We ran r²SCAN, from the Fermi surface on rhombohedral Zn3Fe (R-3m) and found that its direction-averaged plasma frequency is 2.60 eV.
We ran Boltzmann equation in the hybrid HSE06 on orthorhombic Ga2ZnGeN4 (Cmc2_1) (temperature: 300) and found that its average κL at room temperature (HSE06, BTE) is 94.66 W m-1 K-1, its κL along the lowest-κL direction (HSE06, 300 K) is 87.0 W m-1 K-1, its max-to-min anisotropy ratio of the phonon thermal conductivity at room temperature from HSE06 BTE calculations is 1.20, its average phonon linewidth as a percentage of frequency at room temperature from a BTE calculation at the HSE06 level is 0.35 % and its relative coherence contribution to the lattice thermal conductivity at room temperature (BTE, HSE06) is 0.39 %.
When LiTi3N4 (Cmmm) is calculated with r²SCAN, the density is 4.63 g/cc, the energy relative to competing phases is 17 meV/atom, the cohesive energy is 6.07 eV atom⁻¹ and the density of states at the Fermi level is 0.18 per eV per atom.
We ran r²SCAN on cubic Co4Ca3Ge4 (I-43m) and found that its enthalpy of formation is -0.44 eV atom⁻¹.
When orthorhombic KHI2 (Pmmn) is calculated with r²SCANh, the ε∞ is 2.78, the lowest zone-centre optical mode frequency is 4 cm^-1 and the maximum phonon frequency ω_max at Γ (with NAC) is 1778 cm^-1.
When tetragonal MgNaRbSb (P4/nmm) is calculated with r²SCAN, the shear modulus of elasticity is 10 GPa and the Young modulus is 24 GPa.
We ran r²SCAN+U on hexagonal ScMo3O8H (P6_3mc) and found that its net magnetization is 0.00 μB per atom.
When rhombohedral In3GeTe4 (R-3m) is calculated with r²SCAN+rVV10, the density is 6.68 g/cc, the energy relative to competing phases is 84 meV/atom, the cohesive energy is 3.04 eV atom⁻¹ and the density of states at the Fermi level is 0.51 per eV per atom.
We ran r²SCAN on the trigonal Co5FeW3Ti3CaNa2As9 (10-10) surface (P31m) (spin-restricted) and found that its surface energy σ is 1.58 J m-2.
We ran HSE06, on the structure from r²SCAN+U on orthorhombic chromium(III) vanadate (CrVO4) (Imma) and found that its ε∞ is 5.88.
We ran r²SCAN on the (001) surface of Sr7Ru3O13 (P4/mmm) and found that its surface energy σ is 0.76 J m-2.
We ran r²SCAN on Ra3Sn (Pnma) and found that its bulk modulus B is 11 GPa.
We ran strained cells' stresses (r²SCAN) on rhombohedral ThSrN2 (R-3m) (temperature: 600, bands: hse06, carriers: holes, doping: 19) and found that its longitudinal modulus used as AMSET input is 220 GPa.
We ran r²SCAN+U, with HSE06's ε∞ on Fe4B6O13 (Cc) and found that its total (electronic + ionic) dielectric constant is 6.7.
We ran r²SCAN on cubic Mo2SnO8 (P2_13) and found that its net magnetization is 0.00 μB per atom.
When tetragonal Ir2Al2Sr4SbAsO6 (P4mm) is calculated with GGA-PBEsol, the net magnetization is 0.00 μB per atom.